Computed values

Compound	System	Functional	Remark	Change in conduction band offset at the top electrode relative to the stoichiometric interface [eV]
short-circuited Mo(110)/Hf0.5Zr0.5O2(001)/Mo(110) capacitor with a polar Pca2_1 film	8 cation planes thick, ordered alloy, bcc Mo strained to fit the film, abrupt single-domain model, polarization counted from cubic fluorite, with V in place of all the outermost cations and 1/2 O added for each outermost cation at its top interface, polarized toward the top interface	PBEsol on r2SCAN+rVV10 geometries	not checked against measurements; sensitive to spin	0.73
polar orthorhombic Hf0.5Zr0.5O2(111) thin film (space group Pca2_1) with iridium (111) top and bottom electrodes shorted together	6 cation planes thick, ordered alloy, fcc Ir strained to fit the film, abrupt single-domain model, polarization counted from cubic fluorite, with 1 O added for each outermost cation at its top interface, polarized toward the top interface	LDA on r2SCAN+rVV10 geometries	not checked against measurements	0.77